Cu2ZnO4 in I41/a by r2SCAN meta-GGA -> electron effective mass 5.10 m_e
MoFeO4 in C2 by r2SCAN+U -> electron effective mass 2.50 m_e
ZrNaRbCl6 in P-31c by r2SCAN+rVV10 -> electron effective mass 18.00 m_e
Cu5Mn2P4O18H2 in P-1 by r2SCAN+U -> electron effective mass 29.00 m_e
AgV2O10P2 in P2_1/c by r2SCAN+U -> electron effective mass 18.00 m_e
C36H30Br2MnO2P2 in P1 by r2SCAN+rVV10 -> electron effective mass 14.00 m_e
PuCs2S3 in P2_1/m by r2SCAN+rVV10 -> electron effective mass 26.00 m_e
K2YNpSe4 in P2/m by r2SCAN+rVV10 -> electron effective mass 0.51 m_e